Calculations on a neutral v_Tl center in rock salt TlI (supercell of 32 atoms, under iodine-rich conditions) with PET-OMat-S (machine-learned potential) yield a formation energy E_f of -0.2 eV.

With r²SCAN, we obtain for a neutral O vacancy (4-fold site) in Pt3ZnO6 (Cmmm) (30-atom cell) an average outward relaxation of the first-neighbor shell around the defect of 0.017 Å and a maximum atomic displacement in the host lattice of 0.203 Å.

With GGA-PBE, we obtain for CdIn2Se4 (I-42m) an atomic volume of 30 Å^3/atom.

With HSE06@PBE, we obtain for MgCd2Te3 (Cm) a theoretical bandgap of 2.0 eV.

Calculations on a neutral Si_i center in LaYSi (I4/mmm) (relative to the pure elements, supercell of 30 atoms) with GGA-PBEsol yield a formation energy E_f of -0.2 eV.

Calculations on Hg5Se4Te(100) surface (I-4m2) (6.6 Å thick layer) with PBEsol+D3 yield an IP of 5.2 eV.

Calculations on WMo(010) surface (Cmmm) (11.1 Å thick layer) with RPBE yield an electronic density of states near the Fermi level (within about 0.2 eV) of 0.750 states/eV per atom.

Calculations on ZnHg2S2Se(11-20) surface (P3m1) (6.2 Å thick layer) with PET-OMat-S (machine-learned potential) yield a surface energy per unit area of 0.2 J/m².

Calculations on a neutral v_Ni center in TiNiSi2 (P4/mmm) (32 atoms per supercell) with GGA-PBE yield an average outward relaxation of the first-neighbor shell around the defect of -0.005 Å and a maximum atomic displacement in the host lattice of 0.314 Å.

With GGA-PBEsol, we obtain for Fe2PtNi(110) surface (Pmmm) (6.3 Å thick layer) a mean nearest-neighbour distance of 2.479 Å, a separation of the film's two opposite outermost atomic planes of 4.285 Å and a shortest interatomic distance of 2.439 Å.

Calculations on GaAl3N3P (P3m1) with GGA-PBE yield an atomic volume of 13 Å^3/atom.

With GGA-PBEsol, we obtain for a neutral Se vacancy in a sheet of Ge2SSe (32-atom cell) (remark: doubtful) an IP of 4.6 eV.